Calculated properties

With GFN1-xTB (tight binding), we obtain for GeN$_{8}$Si$_{5}$ in No. 6 (+2.4% uniaxial strain along [010], other dimensions held) a hole mass (harmonic mean over directions) of 1.840 m_e, an energy relative to the unstrained cell of 7.165 meV/atom and a uniaxial stress, positive in tension of 8.155 GPa.
With DFT-PBEsol, we obtain for a nanosheet of iron monoselenide (+1% biaxial strain in its plane) (remark: doubtful) a work function of 4.43 eV.
Calculations on a sheet of GaSbSe2Te with LDA+SOC (remark: doubtful: the gap is so narrow that the bands may be crossed or inverted) yield a calculated band gap of 0.09 eV.
Calculations on Ag2Cu3AuSn2 in Pm with MACE-MPA-0 (machine-learned potential) yield a lowest optical phonon at the zone centre (negative if imaginary) of 38.39 cm⁻¹.
With DFT-r2SCAN, we obtain for Ge$_{2}$SSe$_{3}$ in No. 5 (-2.4% biaxial strain in the (001) plane) a longest distance from Se to its first shell of neighbours of 2.369 Å and a strain normal to the (001) plane of 2.534 %.
Calculations on lanthanum silver oxysulfide in No. 119 with DFT-PBEsol yield a calculated smallest direct gap of 1.577 eV.
Calculations on Cu$_{5}$Ni in No. 187 with PBE+SOC yield a density of states within about 0.2 eV of the Fermi level of 0.451 states/eV per atom.
With HSE06@PBE, we obtain for Ge3Si3N8 in Pm (-2% biaxial strain in the (001) plane) a calculated smallest direct gap of 4.662 eV.
With DFT (LDA), we obtain for ScBa2BiO6 in P4/mmm (P4/mmm order with 67% unlike pairs) (remark: doubtful: it includes the strain energy of another functional's geometry) an energy relative to the P4/mmm order with 33% unlike pairs of -26.95 meV/atom.
With rSCAN, we obtain for an ultrathin sheet of W2ReS6 (remark: doubtful: it includes the strain energy of another functional's geometry) a formation energy of -0.72 eV/atom.
Calculations on BaLiP in No. 187 with DFT-PBEsol yield a volume of 24.7 Å³/atom.
With DFT-PBE, we obtain for BrCCuSr$_{2}$ in No. 123 a formation energy of -0.50 eV/atom.
With PBE+D3(BJ), we obtain for Mo$_{2}$SSe$_{2}$Te in No. 156 (at 2 GPa) (remark: without LO-TO splitting) a highest zone-center phonon frequency of 430 cm-1.
Calculations on hexagonal ReTi3S8 in P-6m2 (at 0.5 GPa) with WC yield a density of states within about 0.4 eV of the Fermi level of 0.416 states/eV per atom.
With DFT-PBEsol, we obtain for FeCoPtNi in Pmmm a lowest optical phonon at the zone centre (negative if imaginary) of 132.6 cm⁻¹.
Calculations on Ta3Nb2C5 in R-3m (-0.5% biaxial strain in the (0001) plane) with DFT-PBEsol yield a volume of 10.9 Å³/atom.